DFT results

| Crystal | Space group | Case | Functional | Calculated band gap [eV] | lab value |
|---|---|---|---|---|---|
| Au$_2$RbKCs$_2$P$_2$ | Pm, no. 6 | - | WC | 0.99 | - |
| ordered Sc$_{0.5}$Ga$_{0.5}$N | R$\bar{3}$m, no. 166 | under uniaxial strain of +2% in the [0001] direction, other dimensions fixed | HSE06 hybrid DFT | 2.61 | - |
| CdPb$_6$Se$_7$ | I4/mmm, no. 139 | - | DFT (PBEsol) | 0.32 | - |
| CuLaO$_2$ | P6$_3$/mmc, no. 194 | - | HSE06 hybrid DFT | 3.93 | - |
| 3R-NbSe$_2$ | - | - | HSE12s | 0.00 | NbSe2 (trigonal prismatic polymorph): band gap 0 eV (a metal, no gap) |
| Zn$_3$Mg$_2$S$_4$Se | R3m, no. 160 | same cell size and shape as Mg$_2$Cd$_3$S$_4$Se | r2SCAN+SOC | 1.68 | - |
| Zr$_2$HfSiC$_4$ | P3m1, no. 156 | - | HSE06 hybrid DFT | 1.42 | - |
| CdSe | Cmc21 | - | DFT (PBEsol) | 0.53 | CdSe (wurtzite, P63mc): band gap 1.75 eV (298 K) |